DFT results

Task: estimate the r2SCAN meta-GGA result for grain-boundary Mg in fcc Cu (Σ27 symmetric tilt, (115) plane, [1-10] axis) (Cu substitutional site, 1.4 Å off the boundary plane, 1 solute/1.00 nm²) (remark: this method missed its lab check).
Answer: segregation energy ΔE_seg from a bulk Cu substitutional site (negative if bound) -0.02 eV

Task: estimate the r2SCAN meta-GGA result for zirconium segregated at the Cu(001)∥TiN(001) coincidence interface (substituting for Cu 2.7 Å from the interface plane, one solute atom per 0.83 nm², matched at 13:9 surface cells, rotated by 33.7°, TiN strained by 1.5% and 1.5%) (remark: not checked against measurements; an idealized interface, with no sites tried inside the TiN).
Answer: segregation energy ΔE_seg from a bulk Cu substitutional site (negative if bound) -1.10 eV